Computed values

## YC6 (R-3m)
LDA results
mean density of states in a window of roughly ±0.2 eV centred on E_F: 0.219 states/eV per atom

## Sb2S2Te (R3m)
HSE06 results
theoretical smallest direct gap: 1.050 eV

## LuAl2Si2 (P-3m1), biaxial ε_∥ = +1.6%, (0001) plane
HSE06 results
volume: 20 Å³ per atom

## Sc3PdGa5 (P-62m)
HISS+SOC results
theoretical bandgap energy: 0.0 eV